Calculations on chromium titanium oxide (Cr₂TiO₆) (P4₂/mnm, no. 136) with r²SCAN+U yield a volume of 9.8 Å³/atom.

With r2SCAN, we obtain for YScO₄ (P2₁/c, no. 14) a density of 4.68 g/cm³, an energy above competing phases of 68 meV/atom and a cohesive energy of 6.41 eV/atom.

With r2SCAN, we obtain for lithium barium holmium oxide (Li₃BaHoO₄) (Pnma, no. 62) an energy of formation of -2.68 eV/atom.

With r2SCAN, we obtain for barium yttrium indium silicide (BaY₃InSi₂) (Pmmn, no. 59) a net moment of 0.00 μB/atom.

Calculations on copper nickel fluoride (CuNiF₇) (Imma, no. 74) with HSE06 yield a calculated band gap of 1.86 eV.

With r²SCAN+U+rVV10, we obtain for NiCo2SnO6 (C2/m) a density of 5.66 g/cm³ and an energy above competing phases of 208 meV/atom.

With r2SCAN, we obtain for calcium zinc hafnium nitride (CaZnHf₂N₄) (P2/m, no. 10) an energy of formation of -1.48 eV/atom.

Calculations on Fe₂GeO₅ (Pnnm, no. 58) with HSE06 yield a volume of 12.8 Å³/atom.